{"formula": "additional zirconium atom in the amorphous Ru70Ta30 matrix", "case": "relaxed from the largest voids, mean over sites", "xc": "RPBE on r²SCAN geometries", "remark": "the same calculation in r2SCAN missed its lab check; a learned potential made the glass; single hops understate the barrier to diffusion", "barrier of the easiest single hop [eV]": 1.90}
{"formula": "Ge/Ni(100) (single adatom)", "xc": "transition-state theory on RPBE", "remark": "the same calculation in r2SCAN+rVV10 missed its lab check on barriers; the prefactor is assumed, and may be tenfold off", "rate per path of exchange with a surface atom (25 °C) [s⁻¹]": 0.00071, "rate per path of exchange with a surface atom (100 °C) [s⁻¹]": 1.0, "rate per path of exchange with a surface atom (250 °C) [s⁻¹]": 4000, "rate per path of exchange with a surface atom (400 °C) [s⁻¹]": 390000}
{"formula": "SiO2(101) (α-cristobalite, 4.9 single silanols/nm²)", "case": "reaction O-H* + WCl6 → O-WCl5* + HCl (first ligand exchange), 1.63 nm² cell", "xc": "RPBE//r²SCAN+rVV10", "remark": "not checked against measurements", "adsorption energy before reaction (negative if bound) [eV]": 0.29, "reaction energy (from the separated reactants to the separated products) [eV]": 0.18, "reaction energy (from the separated reactants to the adsorbed products, before desorption) [eV]": 0.32, "desorption energy of the gaseous product [eV]": -0.15}
{"formula": "anatase TiO2", "sg": "#141", "case": "H interstitial adjacent to Y incorporated on the Ti sublattice, charge +1, spin 1/2, about Cs symmetry, nucleus: O with 3 Ti at 1.92 to 2.00 Å, 2.67 Å from the atom with the most spin, mean of 2 alike", "xc": "DD-PBE0 on HSE06 geometries", "remark": "a lower, rearranged state exists; the sign means little, as η is near 1", "quadrupole coupling eQVzz/h of ¹⁷O [MHz]": 1.12}
{"formula": "Ge-H bond cleavage of cluster GeH2(GeH3)-H (Ge model) by HF2⁻(aq) with NH4⁺(aq)", "case": "3 further explicit waters, etchant at 1 mol/L, its parts already together, direct path with no adduct", "xc": "ωB97M-V/C-PCM//B3LYP-D4", "remark": "this method missed its lab check; ωB97M-V's barriers for Ge and SiGe are far above those from measured etch rates", "Gibbs energy barrier at 25 °C (largest rise from the reactants or any minimum reached first) [kJ/mol]": 135.2, "log10 of the Eyring rate per bond in s⁻¹ (25 °C, 1 mol/L of preassociated etchant)": -10.9}
{"formula": "carbon interstitial (C_i) in the vicinity of the Al2O3–4H-SiC(0001) interface", "case": "4.4 Å into the amorphous Al2O3 from interface 2, the C face, (000-1), of 4H-SiC against Al2O3, bonded to 1 Al + 2 O at charge +2, bonded to 3 Al + 1 O at charge -2", "xc": "HSE06", "remark": "one site in one model; the glass itself may hold the carrier; includes a wider rearrangement of the stack; the defect moves or rebonds away from this site; this method missed its lab check", "transition level above valence band of 4H-SiC (-1/-2) [eV]": 2.39, "transition level below conduction band of 4H-SiC (-1/-2) [eV]": 0.75, "transition level above valence band of amorphous Al2O3 (-1/-2) [eV]": 4.43, "transition level below conduction band of amorphous Al2O3 (-1/-2) [eV]": 1.01}
{"formula": "one Nb atom on a free-standing 1H-WS2 sheet with an O impurity on one S site of the upper surface", "case": "where it lands from above, in a periodic sheet of 81 atoms", "xc": "HSE06+rVV10 on r²SCAN+rVV10 geometries", "highest filled level relative to the vacuum (on the atom's side) [eV]": -4.38, "lowest empty level relative to the vacuum (on the atom's side) [eV]": -3.70}
{"formula": "beta-Si3N4", "case": "Hf incorporated on the Si sublattice adjacent to B incorporated on the Si sublattice, charge 0, spin 1/2, about Cs symmetry, nucleus: N with 1 B at 1.59 Å, 1 Si at 1.76 Å and 1 Hf at 2.04 Å, with the most spin", "xc": "r²SCAN on HSE06 geometries", "remark": "in a test radical the isotropic part was over 25% off the all-electron value", "isotropic ¹⁴N hyperfine coupling a [MHz]": 43.4, "axial ¹⁴N hyperfine coupling b (A∥ = a + 2b) [MHz]": 32.5}